Within MS0, Ir2ZnGa (Fm-3m, no. 225) is found to have a volume of 13 Å^3/atom.